First-principles data

Task: estimate the r2SCAN result for CuIn$_{2}$ in Fm$\bar{3}$m, cubic.
Answer: theoretical density 7.81 g/cm3, E$_{coh}$ 2.98 eV atom⁻¹ and Fermi-level density of states 0.32 per eV per atom

Q: What does r2SCAN give for YMnH8 in I-4m2?
A: The theoretical density is 3.74 g/cm3, the E$_{hull}$ (compound itself excluded from the hull) is 110 meV atom⁻¹ and the E$_{coh}$ is 2.81 eV atom⁻¹.

Q: What does r2SCAN give for CaHg$_{2}$Li in Fm$\bar{3}$m, cubic?
A: The theoretical density is 8.07 g/cm3, the E$_{hull}$ (compound itself excluded from the hull) is 41 meV atom⁻¹, the E$_{coh}$ is 1.60 eV atom⁻¹ and the Fermi-level density of states is 0.56 per eV per atom.

Q: What does r2SCAN give for hexagonal SZn?
A: The theoretical density is 4.13 g/cm3, the E$_{hull}$ (compound itself excluded from the hull) is -598 meV atom⁻¹ and the E$_{coh}$ is 3.18 eV atom⁻¹.
Measurements on it find a density of 4.09 g/cm³ (wurtzite 2H, X-ray density). Measurements on SZn (phase not stated) find a cohesive energy of 602 kJ/mol (heats of formation).

Q: What does optB86b-vdW give for Cl$_{3}$H$_{4}$N in P4/nmm, tetragonal?
A: The theoretical density is 1.53 g/cm3 and the E$_{hull}$ (compound itself excluded from the hull) is 30 meV atom⁻¹.

Task: estimate the rev-vdW-DF2 result for Sr2Bi2IBr in P4/nmm.
Answer: theoretical density 6.58 g/cm3, E$_{hull}$ (compound itself excluded from the hull) 5 meV atom⁻¹ and Fermi-level density of states 0.17 per eV per atom

Q: What does r2SCAN give for tetragonal InAgGeS4 in No. 82?
A: The theoretical density is 4.27 g/cm3 and the E$_{hull}$ (compound itself excluded from the hull) is -6 meV atom⁻¹.

Q: What does r²SCAN+rVV10 give for CsTe$_{4}$Th in Cmcm, orthorhombic?
A: The theoretical density is 5.92 g/cm3, the E$_{hull}$ (compound itself excluded from the hull) is 62 meV atom⁻¹, the E$_{coh}$ is 3.97 eV atom⁻¹ and the Fermi-level density of states is 0.27 per eV per atom.

Task: estimate the r2SCAN result for Sr4NiPdCu2 in P-6m2.
Answer: theoretical density 4.28 g/cm3, E$_{hull}$ (compound itself excluded from the hull) 27 meV atom⁻¹, E$_{coh}$ 3.15 eV atom⁻¹ and Fermi-level density of states 0.71 per eV per atom

Task: estimate the r²SCAN+rVV10 result for Tl3Ag2BiTe4 in C2/m.
Answer: theoretical density 8.26 g/cm3, E$_{hull}$ (compound itself excluded from the hull) 20 meV atom⁻¹ and E$_{coh}$ 2.86 eV atom⁻¹

Task: estimate the r2SCAN result for Nd2TiO2Se3 in C2221.
Answer: theoretical density 5.90 g/cm3 and E$_{hull}$ (compound itself excluded from the hull) 33 meV atom⁻¹

Task: estimate the rev-vdW-DF2 result for BiHf$_{4}$Te$_{3}$ in P$\bar{6}$m2, hexagonal.
Answer: theoretical density 11.39 g/cm3 and Fermi-level density of states 0.436 per eV per atom